{"compound": "near-interfacial V_O defect with one N atom added, a-Al2O3 on a-InGaZnO4", "system": "1.5 Å into the amorphous InGaZnO4 from interface 1", "method": "HISS", "remark": "one site in one model; shallow levels aren't counted; the passivant doesn't stay bonded at the defect; the defect moves or rebonds away from this site; a nearby site is lower; a lower state of another sort isn't counted; includes a wider rearrangement of the stack; its depth differs with its charge", "stable charge state q at E_F = E_V (amorphous InGaZnO4) [e]": 4, "stable charge state at the CBM of amorphous InGaZnO4 [e]": -1}